{"formula": "interface between amorphous Si0.6Be0.4O1.6 and 4H-SiC", "xc": "r2SCAN with hybrid band edges", "remark": "a learned potential made the glass; this method failed a lab check: barrier for electrons", "conduction band discontinuity ΔEc (positive if higher in the insulator) [eV]": 2.49}
{"formula": "Re(0001) on PbWO4(101) (scheelite structure)", "xc": "r2SCAN+rVV10 with HSE06 band edges", "n-type SBH [eV]": 1.63}
{"formula": "interface between amorphous Al2Zr2O7 and Si", "xc": "r2SCAN with hybrid band edges", "remark": "a learned potential made the glass; this method failed its lab check", "conduction band discontinuity ΔEc (positive if higher in the insulator) [eV]": 1.27, "valence band discontinuity ΔEv (positive if higher in the semiconductor) [eV]": 3.947}
{"formula": "VPt contact on GaSb(001)", "xc": "r2SCAN with HSE06 band edges", "remark": "this method failed its lab check", "n-type SBH [eV]": 0.37, "p-type SBH [eV]": 0.17}
{"formula": "Fd-3m ScNi2(110) on P42/nmc Zn3P2(100)", "xc": "r2SCAN+rVV10 with HSE06 band edges", "remark": "this method failed a lab check: a barrier's change between two metals on one substrate", "n-type SBH [eV]": 0.96, "p-type SBH [eV]": 0.21}
{"formula": "TiSe(10-10) (P63/mmc) on top of MoSe2(0001) (P63/mmc)", "xc": "r2SCAN+rVV10 with HSE06 band edges", "remark": "this method failed a lab check: a barrier's change between two metals on one substrate", "n-type SBH [eV]": 0.32, "p-type SBH [eV]": 1.08}
{"formula": "RuAl(110) (Pm-3m) on top of Lu2WO6(001) (P2/c)", "xc": "r2SCAN+rVV10 with HSE06 band edges", "remark": "this method failed a lab check: a barrier's change between two metals on one substrate", "n-type SBH [eV]": 1.32, "p-type SBH [eV]": 3.42}
{"formula": "ScAu on ZnO(10-10)", "xc": "r2SCAN with HSE06 band edges", "remark": "this method failed its lab check", "n-type SBH [eV]": -0.18, "p-type SBH [eV]": 2.68}
{"formula": "MgCu2 contact on Ge(001)", "xc": "r2SCAN with HSE06 band edges", "remark": "this method failed its lab check", "n-type SBH [eV]": 0.36, "p-type SBH [eV]": 0.29}
{"formula": "interface between amorphous Si0.9La0.1O1.19N0.51 and GaN", "xc": "r2SCAN with hybrid band edges", "remark": "a learned potential made the glass; this method failed a lab check: barrier for electrons", "conduction band discontinuity ΔEc (positive if higher in the insulator) [eV]": 3.348}
{"formula": "RuO2 on GaAs(110)", "xc": "r2SCAN with HSE06 band edges", "remark": "this method failed a lab check: a barrier's change between two contacts on one III–V crystal; this method failed a lab check: a barrier's change between two nitrides or other such compounds on Si or Ge", "n-type SBH [eV]": 0.93, "p-type SBH [eV]": 0.29, "measured": "RuO2 on GaAs: Schottky barrier for electrons 0.7 eV (n-type)"}
{"formula": "N substituting for Si at the C54-TiSi2(311)/Si(111) interface", "case": "1.3×10¹⁴ cm⁻²", "xc": "HSE06 hybrid DFT", "remark": "another sort of site lies lower; an idealized interface; the same calculation in r2SCAN failed its lab check", "n-type Schottky barrier height [eV]": 0.37, "Schottky barrier height for holes [eV]": 0.78}
{"formula": "TiAl(101) bonded to HfO2(001) (tetragonal zirconia type)", "xc": "r2SCAN+rVV10 with HSE06 band edges", "n-type SBH [eV]": 1.22}
{"formula": "interface between amorphous Ta0.8Ga0.2O2.3 and 4H-SiC", "xc": "r2SCAN with hybrid band edges", "remark": "a learned potential made the glass; this method failed a lab check: barrier for electrons", "conduction band discontinuity ΔEc (positive if higher in the insulator) [eV]": 0.434}
{"formula": "Ag contact on BP(001)", "xc": "r2SCAN with HSE06 band edges", "remark": "this method failed a lab check: a barrier's change between two contacts on one III–V crystal; this method failed a lab check: a barrier's change between two nitrides or other such compounds on Si or Ge", "n-type SBH [eV]": 1.27, "p-type SBH [eV]": 0.68}
{"formula": "amorphous Y0.7Ga0.3O1.5 on GaN", "xc": "r2SCAN with hybrid band edges", "remark": "a learned potential made the glass; this method failed a lab check: barrier for electrons", "conduction band discontinuity ΔEc (positive if higher in the insulator) [eV]": 1.231}
{"formula": "TaB2(10-12) (P6/mmm) on top of Cu2MgSiSe4(010) (Pmn21)", "xc": "r2SCAN+rVV10 with HSE06 band edges", "remark": "this method failed a lab check: a barrier's change between two metals on one substrate", "n-type SBH [eV]": 0.99, "p-type SBH [eV]": 1.13}
{"formula": "Ti2CCl2/monolayer WSi2N4 contact", "xc": "r2SCAN+rVV10 with HSE06 band edges", "remark": "this method failed a lab check: a barrier's change between two contacts, against spectra", "n-type SBH [eV]": 1.997, "p-type SBH [eV]": 0.698}
{"formula": "MgCu2 on CdZnTe2(001)", "xc": "r2SCAN with HSE06 band edges", "remark": "this method failed its lab check", "n-type SBH [eV]": 0.64, "p-type SBH [eV]": 0.84}
{"formula": "interface between amorphous HfTiO4 and InAs", "xc": "r2SCAN with hybrid band edges", "remark": "a learned potential made the glass; this method failed its lab check", "conduction band discontinuity ΔEc (positive if higher in the insulator) [eV]": 2.378, "valence band discontinuity ΔEv (positive if higher in the semiconductor) [eV]": 2.516}
{"formula": "Tl(0001) bonded to wurtzite-structured AlN(10−10)", "xc": "r2SCAN+rVV10 with HSE06 band edges", "n-type SBH [eV]": 2.90}
{"formula": "Au(111) bonded to K-terminated cubic perovskite-structured KMgF3(001)", "xc": "r2SCAN+rVV10 with HSE06 band edges", "n-type SBH [eV]": 6.09}
{"formula": "ScPt3 contact on Ge(110)", "xc": "r2SCAN with HSE06 band edges", "remark": "this method failed its lab check", "n-type SBH [eV]": 0.57, "p-type SBH [eV]": 0.08}
{"formula": "C2/c Ta6S(100) on Fm-3m HfO2(110)", "xc": "r2SCAN+rVV10 with HSE06 band edges", "remark": "this method failed a lab check: a barrier's change between two metals on one substrate", "n-type SBH [eV]": 0.62, "p-type SBH [eV]": 4.81}